DFT results

(101) surface of α-cristobalite SiO₂ with 4.9 Q³ silanols/nm², band of the bend of OH bonded to Si (mixed with the Si-O stretch of OH bonded to Si; motion of the slab's own bonds; the higher in wavenumber of 2 such; one mode per cell) at the reacting site after the step O-H* + MoOCl4 → O-MoOCl3* + HCl, 1.6 nm² cell
functional: PBEsol
remark: not checked against measurements; the product may have lower forms
infrared intensity (per cell, field normal to the surface): 120 km/mol

hydroxylated monoclinic HfO2(-111), with 2.3 terminal OH and 2.3 bridging OH per nm², band of the symmetric Al-C stretch of CH2 bonded to Al and C (mixed with the Hf-O stretch of OH bonded to Al and Hf; one mode per cell) at the reacting site after the step O-H* + AlEt3 → O-AlEt2* + C2H6, 1.3 nm² cell
functional: PBEsol
remark: not checked against measurements; the product may have lower forms; rough, from few k-points
infrared intensity (per cell, summed over both in-plane directions): 5.4 km/mol

amorphous Si₃N₄ surface terminated with 4.3 NH₂ and 4.3 NH groups per nm², band of the Si-N stretch of NH2 bonded to Si (mixed with the motion of the slab's own bonds; the higher in wavenumber of 2 such; 2 modes per cell) at the reacting site after the step N-H* + SiMe3(NMe2) → N-SiMe3* + HNMe2, 1.2 nm² cell
functional: r2SCAN+rVV10
remark: not checked against measurements; one small patch, and a learned potential made the glass; the product may have lower forms
infrared intensity (per cell, field normal to the surface): 41 km/mol

unpassivated Si(100) reconstructed into asymmetric dimers with p(2×2) periodicity, band of the antisymmetric Hf-Cl stretch of Cl bonded to Hf (mixed with the motion of the slab's own bonds; one mode per cell) at the reacting site after the step HfCl3* → HfCl2* + Cl* (earlier: HfCl4 dissociates at its bond to Cl), 1.2 nm² cell
functional: rev-vdW-DF2
remark: not checked against measurements; the product may have lower forms; less sure, as it couples to atoms that were held
infrared intensity (per cell, field normal to the surface): 7.2 km/mol

W(110), with half a layer of O in threefold hollows (2×1), band of the rock of CH3 bonded to Si (mixed with the antisymmetric Si-C stretch of CH3 bonded to Si; the 3rd highest in wavenumber of 3 such; 3 modes per cell) at the reacting site after the step SiMe3(NMe2) → SiMe3* + NMe2*, 1.1 nm² cell
functional: rev-vdW-DF2
remark: not checked against measurements; the product may have lower forms
infrared intensity (per cell, field normal to the surface): 0.9 km/mol

Ge(100)-(2×1) with coadsorbed OH and H (one pair per dimer, all OH along one edge of the dimer row), band of the O-H stretch of OH bonded to Ge (one mode per cell) at the reacting site after the step O-H* + SiMe3(NMe2) → O-SiMe3* + HNMe2, 1.3 nm² cell
functional: r2SCAN+rVV10
remark: not checked against measurements; the product may have lower forms
infrared intensity (per cell, field normal to the surface): 18 km/mol

clean Ru(0001), band of the antisymmetric deformation of CH3 bonded to C (mixed with the bend of CH bonded to two C and Ru; the highest in wavenumber of 3 such; 7 modes per cell) at the reacting site after the step Cu(acac)2 → Cu(acac)* + acac*, 1.0 nm² cell
functional: r2SCAN+rVV10
remark: not checked against measurements; the product may have lower forms
infrared intensity (per cell, field normal to the surface): 27 km/mol

bare (-111) surface of monoclinic ZrO₂, band of the symmetric Si-C stretch of CH3 bonded to Si (one mode per cell) at the reacting site after the step SiMe3(NMe2) → SiMe3* + NMe2*, 1.3 nm² cell
functional: rev-vdW-DF2
remark: not checked against measurements; the product may have lower forms
infrared intensity (per cell, field normal to the surface): 0.3 km/mol